HSE06 on r2SCAN geometries predicts that an In atom (bonded to 6 O; 3.87 Å from the defect) at interstitial H (charge -1; as H on metal; nearest metals Zn at 1.8 Å, In at 2.0 Å, In at 3.3 Å, In at 3.3 Å and In at 3.4 Å) in amorphous ternary oxide containing indium and zinc in a mole ratio of 5 to 1 (remark: such values missed their lab check, which had only other elements; a learned potential made the glass; usually not the lowest form at this charge) has a ¹¹⁵In quadrupolar coupling constant C_Q of -286 MHz.
HSE06 on r2SCAN geometries predicts that an In atom (bonded to 6 O; 3.99 Å from the defect) at an O vacancy (charge +2; the missing O was bonded to 2 In and 1 Zn; nearest metals In at 2.4 Å, Zn at 2.5 Å, In at 2.6 Å, In at 3.3 Å and In at 3.6 Å) in non-crystalline In–Ga–Zn oxide with [In]:[Ga]:[Zn] = 10:1:1 (remark: such values missed their lab check, which had only other elements; a learned potential made the glass; the structure isn't a minimum in HSE06; includes a lasting rearrangement of the glass) has a ¹¹⁵In quadrupolar coupling constant C_Q of 321 MHz.
LAK on r2SCAN geometries predicts that an In atom (bonded to 5 O; 2.59 Å from the defect) at an O vacancy holding one H (charge -1; as H on metal; the missing O was bonded to 2 In and 1 Ga; nearest metals In at 1.6 Å, Ga at 1.8 Å, In at 2.2 Å, In at 3.5 Å and In at 3.5 Å) in amorphous ternary oxide containing indium and gallium in a mole ratio of 2 to 1 (remark: such values missed their lab check, which had only other elements; a learned potential made the glass; it may ionize in a larger cell; metals trap two of the electrons, and in HSE06 such forms are almost never as stable as charge +1) has a ¹¹⁵In quadrupolar coupling constant C_Q of -286 MHz.
HSE06 on r2SCAN geometries predicts that an In atom (bonded to 5 O; to 6 O without the defect; 2.38 Å from the defect) at an O vacancy (charge +2; the missing O was bonded to 4 In; nearest metals In at 2.4 Å, In at 2.4 Å, In at 2.7 Å, In at 2.9 Å and Zn at 3.6 Å) in amorphous ternary oxide containing indium and zinc in a mole ratio of 2 to 1 (remark: such values missed their lab check, which had only other elements; a learned potential made the glass) has a ¹¹⁵In quadrupolar coupling constant C_Q of 333 MHz.
HSE06 on r2SCAN geometries predicts that an In atom (bonded to 4 O; to 5 O without the defect; 2.74 Å from the defect) at an O vacancy (charge +2; the missing O was bonded to 2 In, 1 Ga and 1 Zn; nearest metals Zn at 2.3 Å, In at 2.5 Å, In at 2.7 Å, Ga at 2.9 Å and In at 3.1 Å) in non-crystalline In–Ga–Zn oxide with [In]:[Ga]:[Zn] = 3:1:1 (remark: such values missed their lab check, which had only other elements; a learned potential made the glass) has a ¹¹⁵In quadrupolar coupling constant C_Q of -340 MHz.
LAK on r2SCAN geometries predicts that an In atom (bonded to 5 O; 2.07 Å from the defect) at an O vacancy (charge +2; the missing O was bonded to 4 In; nearest metals In at 2.1 Å, In at 2.2 Å, In at 2.4 Å, In at 2.6 Å and In at 3.5 Å) in amorphous ternary oxide containing indium and gallium in a mole ratio of 3 to 1 (remark: such values missed their lab check, which had only other elements; a learned potential made the glass; the structure isn't a minimum in HSE06; the sign means little, as η is near 1) has a ¹¹⁵In quadrupolar coupling constant C_Q of 315 MHz.
HSE06 on r2SCAN geometries gives an In atom (bonded to 5 O; to 6 O without the defect; 2.33 Å from the defect) at an O vacancy holding two H (charge +2; as one H on metal and a hydroxyl; the missing O was bonded to 2 In and 2 Ga; nearest metals Ga at 1.7 Å, In at 2.3 Å, In at 2.4 Å, Ga at 2.6 Å and In at 3.5 Å) in non-crystalline In–Ga–Zn oxide with [In]:[Ga]:[Zn] = 3:2:1 (remark: such values missed their lab check, which had only other elements; a learned potential made the glass) a ¹¹⁵In quadrupolar coupling constant C_Q of -222 MHz.
r2SCAN predicts that an In atom (neighbours O at 2.05, 2.06, 2.07 and 2.11 Å; nearest metal In at 3.32 Å; 2.23 Å from the defect) at an O vacancy (charge +2; the missing O was bonded to 3 In; nearest metals In at 2.1 Å, In at 2.2 Å, In at 2.5 Å, In at 3.4 Å and In at 3.8 Å) in amorphous In₂O₃ (remark: such values missed their lab check, which had only other elements; a learned potential made the glass) has a ¹¹⁵In quadrupolar coupling constant C_Q of 320 MHz and a η_Q of 0.38.